| Crystal | Symmetry | Method | Result |
|---|---|---|---|
| CuF6Mo | P-1, triclinic | r²SCAN+U | heat capacity per unit mass at constant volume and 298 K 0.607 kJ/(kg K) |
| N2W | Fd-3m, cubic | HSE06+SOC | ratio of electrical conductivity to relaxation time at 900 K without doping 0.0039 ×10¹⁸ per Ω m s |